- HfO<sub>2</sub>(-111) (monoclinic, clean surface), intact adsorbed HfCp(NMe2)3, at a coverage of 0.76/nm²: r²SCAN on r²SCAN+rVV10 geometries shift of the vacuum level by the adsorbate (relative to the adsorbate-free surface) -0.65 eV
- 5-layer stack of BN in Ab Ba Ac Ca Ac stacking, sites labeled bottom to top, uppercase for anions and lowercase for cations: LDA (remark: not checked against measurements) valence band maximum relative to the vacuum above -5.983 eV, conduction band minimum relative to the vacuum above -2.025 eV
- amorphous InGaZnO<sub>4</sub>, Ga atom (bonded to 4 O; 3.15 Å from the defect) at an O vacancy (charge 0; the missing O was bonded to 2 Ga and 1 Zn; nearest metals Ga at 2.3 Å, Zn at 2.7 Å, Ga at 3.1 Å, Ga at 3.2 Å and Zn at 3.5 Å): r²SCAN (remark: such values missed their lab check; a learned potential made the glass; includes a lasting rearrangement of the glass; the sign means little, as η is near 1) quadrupole coupling C_Q of ⁷¹Ga -12.3 MHz, field-gradient asymmetry η 0.93
- gas-phase dissociation Zr(NMe2)(OH)2⁻ → Zr(OH)2⁻ + NMe2: ωB97M-V//ωB97X-D3(BJ) (remark: not checked against measurements; more diffuse functions might bind the anion more) dissociation energy at 0 K 3.56 eV
- polar o-ZrO<sub>2</sub> with 6.25% of the cations replaced by Ti, no applied stress, random alloy modelled by one Zr<sub>30</sub>Ti<sub>2</sub>O<sub>64</sub> SQS, single-domain, axis convention: 1 the longest axis, 3 parallel to P on the fluorite-referenced branch: HSE06 (remark: not checked against measurements) elastic constant C11 284 GPa, elastic constant C22 384 GPa, elastic constant C33 383 GPa, elastic constant C23 119 GPa, elastic constant C13 71 GPa, elastic constant C12 101 GPa
- beta-silicon nitride [P6<sub>3</sub>/m], v<sub>Si</sub>–v<sub>N</sub>, on N bonded to 3 Si at 1.73 Å on average, magnetization 1 μB per cell at charge 0 and 0 μB per cell at charge -1, not the lowest-energy form at charge -1: HISS (remark: such values missed their lab check) emission width at 0 K (electron capture at charge 0) 0.66 eV, emission width at 0 K (hole capture at charge -1) 0.60 eV
- β-gallium oxide, Sc<sub>Ga</sub> defect, Ga(oct) site, charge state 0, [defect] = 1 × 10²⁰ cm⁻³: HSE06 (partly with r²SCAN force constants) + T-matrix and Boltzmann transport (remark: the same calculation in r2SCAN missed its lab check) mean phonon-defect scattering rate from the mass change alone (1.5 THz) 0.051 ns⁻¹, mean phonon-defect scattering rate from the mass change alone (2 THz) 0.18 ns⁻¹, mean phonon-defect scattering rate from the mass change alone (3 THz) 0.91 ns⁻¹, mean phonon-defect scattering rate from the mass change alone (4 THz) 6.5 ns⁻¹, mean phonon-defect scattering rate from the mass change alone (6 THz) 17 ns⁻¹
- Ca-Hf codoped zincblende Al<sub>0.67</sub>Sc<sub>0.33</sub>N with 2.08% and 2.08% of the cations replaced, respectively, unstressed, disorder represented by a single Al<sub>30</sub>Sc<sub>16</sub>HfCaN<sub>48</sub> quasirandom cell: PBEsol (remark: not checked against measurements) lattice constant a 4.561 Å
- detachment of acac from BH<sub>2</sub> in BH<sub>2</sub>OC(CH<sub>3</sub>)(CHC(CH<sub>3</sub>)(O))* on Ru(10-11), with both fragments remaining adsorbed, acac: acetylacetonate: optB88-vdW//rev-vdW-DF2 (remark: the same calculation in rev-vdW-DF2 missed its lab check) activation barrier from the adsorbed reactant 0.81 eV, energy of the transition state relative to the gas-phase reactant -1.94 eV
- GaAs (F-43m) with Ge replacing 3.12% of the Ga atoms (6.9×10²⁰ cm⁻³), neutral dopants in a periodic supercell, undoped r2SCAN lattice parameters, without SOC: LAK on r²SCAN geometries (remark: not checked against measurements) Fermi level above the conduction band edge (undoped host with as many electrons in rigid bands) 0.593 eV, density of states at the Fermi level (undoped host with as many electrons in rigid bands) 4.2e+21 per eV per cm³
- P_Mo substitutional defect at the coincidence-site interface of tetragonal-phase MoSi<sub>2</sub>(110) and Ti-terminated TiN(111), 1 solute per 0.71 nm², 4:9 surface unit cell match, twist angle 0.1°, TiN strain 0.9% and 0.6%: RPBE (remark: not checked against measurements; an idealized interface, with no sites tried inside the TiN) segregation energy from a substitutional site in bulk MoSi2 (negative if bound) (most stable site) -3.47 eV
- nonpolar orthorhombic Pbcn HfO<sub>2</sub> co-doped with 12.5 cat.% Gd and 6.25 cat.% Ti and charge-compensated by vacancies on 3.12% of the oxygen sites, unstressed, disorder represented by a single Hf<sub>26</sub>Gd<sub>4</sub>Ti<sub>2</sub>O<sub>62</sub> quasirandom cell: r²SCAN+rVV10 (remark: not checked against measurements; 4f levels left out) calculated band gap (counting any defect levels) 3.68 eV
- GaF<sub>3</sub>(01-12) (5-fold-coordinated site), reaction Ga* + 3 F* + SiCl4(g) → Ga vacancy + GaF2Cl(g) + SiFCl3(g) at a top Ga atom (originally bonded to 5 F), 2.01 nm^2 surface supercell: ωB97M-V//r²SCAN+rVV10 (remark: r2SCAN+rVV10 missed its lab check on which materials etch) overall reaction energy per atom removed 3.60 eV
- one W atom on free-standing pristine monolayer h-BN, at 2% biaxial tension: HSE06+rVV10 on r²SCAN+rVV10 geometries (remark: not checked against measurements; the top is a crossing of two electronic states; assumes that the spin changes freely) barrier to pass through the sheet from where it lands 4.33 eV
- free-standing monolayer 1H-WSe2 with a vacancy of one W and all its six Se neighbours, in a periodic sheet of 74 atoms: HSE06+rVV10 on r²SCAN+rVV10 geometries highest filled level relative to the vacuum -5.53 eV, lowest empty level relative to the vacuum -4.79 eV
- amorphous Al2O3 with 7.2 OH per nm², reaction O-H* + HfCpCl3 → O-Hf(C5H5)Cl2* + HCl (HfCpCl3 = trichloro(cyclopentadienyl)hafnium), 1.11 nm² cell: HSE06-D3(BJ)//r²SCAN+rVV10 (remark: r2SCAN+rVV10 missed its lab check on barriers; a higher saddle may lie on the way; a lower path may exist; includes a surface proton's move; one patch of a glass that a learned potential made; other bonds change too; the slab has a lower form) activation barrier (from the adsorbed state) 1.02 eV
- yttrium monosilicide [Cmcm], v<sub>Si</sub> defect: PBEsol (remark: the same calculation in r2SCAN missed its lab check on diffusion in compounds) effective formation energy (stoichiometric crystal at 300 °C) 2.30 eV
- pristine Cu(111) compared to a-HfO<sub>2</sub> with a surface OH density of 6.7 per nm², initial uptake of tetrakis(tert-butoxo)hafnium after the inhibitor trimethoxy(propyl)silane (100 Pa; a full layer wherever it stays), precursor supplied at 10 Pa: transition-state theory on r²SCAN+rVV10 (no better than guessing on published processes) (remark: this method missed its lab check on sticking probabilities; first steps on ideal surfaces, not a film's selectivity; one patch of a glass that a learned potential made; this approach missed its lab check on selectivity) log10 of the uptake rate on Cu(111) over that on HfO2 (150 °C) 38.3
- a-SiO<sub>2</sub> slab with 4.1 surface OH per nm², tetrakis(dimethylamido)titanium adsorbed on a full inhibitor layer of bis(dimethylamino)dimethylsilane (bound by SiMe2(NMe2)2 + H* → SiC4H12N* + C2H7N; 2.1 per nm²), less one molecule per cell,, simulation cell cross-section 1.45 nm²: r²SCAN+rVV10 (remark: not checked against measurements; one patch of a glass that a learned potential made; the reference layer relaxed to a lower form; the slab has a lower form) molecular adsorption energy (negative if bound) -0.76 eV
- the gas-phase dissociative electron attachment e⁻ + SiCl3(Me-amd) → SiCl2(Me-amd) + Cl⁻, Me-amd: N,N'-dimethylacetamidinato: ωB97M-V//ωB97X-D3(BJ) (remark: not checked against measurements) thermochemical threshold energy at 0 K 1.11 eV
- a-InGaZnO (In:Ga:Zn = 1:1:2), O atom (bonded to 1 Ga and 2 Zn at 1.80 to 1.93 Å), undefected host, quenched structure no. 4: r²SCAN (remark: such values missed their lab check; a learned potential made the glass) quadrupole coupling C_Q of ¹⁷O 4.60 MHz, field-gradient asymmetry η 0.10
- wurtzite GaN with Y on 16.7% of the cation sites, stress-free, one quasi-random Ga40Y8N48 cell, uniform polarization reversal through the layered hexagonal structure: r²SCAN (remark: the same calculation in r2SCAN+rVV10 missed its lab check; real films switch at far lower fields) intrinsic coercive field from the path's steepest slope (forward) 30.3 MV/cm, intrinsic coercive field from the path's steepest slope (backward) 30.2 MV/cm
- the gas-phase dissociative ionization e⁻ + Mo(PMe3) → Mo⁺ + PMe3 + 2 e⁻: B2GP-PLYP-D3(BJ)//ωB97X-D3(BJ) (remark: not checked against measurements; a ground state's spin is unsure) thermochemical threshold energy at 0 K 7.51 eV
- a-InGaZnO (In:Ga:Zn = 3:1:2), O atom (bonded to 1 In, 1 Ga and 2 Zn; 2.77 Å from the defect) at an O vacancy holding one H (charge +1; as H on metal; the missing O was bonded to 1 In and 3 Zn; nearest metals Zn at 2.0 Å, In at 2.1 Å, Zn at 2.4 Å, Zn at 2.5 Å and Zn at 3.4 Å): r²SCAN (remark: not checked against measurements; a learned potential made the glass; without the cell's charged background, about 0.2 eV higher per unit of positive charge; with the core hole its sign may differ) initial-state O 1s binding-energy shift (relative to its element's mean in the defect-free film) 0.15 eV, initial-state O 1s binding-energy shift (relative to the same atom without the defect) 0.31 eV